Computed values

C$_4$H$_{12}$Br$_4$FeAs (F$\bar{4}$3m, No. 216) (+1.5% shear strain between [001] and [110]) was studied in r2SCAN+rVV10, where its magnetic moment equals 0.23 μB/atom. Pb$_2$MgS$_2$Se (I4mm, No. 107) was studied in HSE06, where its theoretical band gap equals 1.54 eV. Within rVV10, C14H4Cl6N4 (P-1) is found to have a lowest optical phonon at the zone centre (negative if imaginary) of 44.72 cm⁻¹. O8P2SrTi (P-3m1) was studied in HSE06, where its theoretical band gap equals 3.97 eV. Measurements on O8P2SrTi (phase not stated) find an optical gap of 3.6 eV (UV absorption edge, UV-Vis absorption). HfAu$_2$SSe$_2$ (C2/m, No. 12) was studied in WC, where its formation energy equals -0.60 eV/atom. Within GW (G₀W₀@HSE06), La$_2$Cs$_2$TeSe$_3$ (P3m1, No. 156) (+2% biaxial strain in the (11-20) plane) is found to have a theoretical band gap of 2.80 eV. Within LDA, AlMnRuZr (F$\bar{4}$3m, No. 216) (+0.8% uniaxial strain along [001]) is found to have a magnetic moment of 0.47 μB/atom. Al2Se3S2 (Cm) (-1% uniaxial strain along [010]) was studied in r2SCAN, where its hole mass (harmonic mean over directions) equals 2.167 m_e, its energy relative to the unstrained cell equals 0.748 meV/atom and its uniaxial stress, positive in tension equals -0.973 GPa. Ni$_6$Pt$_6$CoMn (Cm, No. 8) was studied in PBEsol, where its magnetic moment equals 0.76 μB/atom. Within evGW0@r2SCAN, GaScRbF$_7$ (Immm, No. 71) is found to have an onset of strong absorption (10 per μm) of 10.99 eV, a reflectance at 589 nm of 3.054 %, a refractive index at 589 nm of 1.423, an extinction coefficient at 589 nm of 0.000, a refractive index at 193 nm of 1.480 and an extinction coefficient at 193 nm of 0.000. Within r2SCAN+D3(BJ), C$_2$H$_4$N$_2$S$_2$ (P2$_1$/c, No. 14) (remark: doubtful) is found to have a hole mass (harmonic mean over directions) of 1.703 m_e. Within rMS-RPBEl, WMoCo2 (P4/mmm) is found to have a formation energy of 0.06 eV/atom.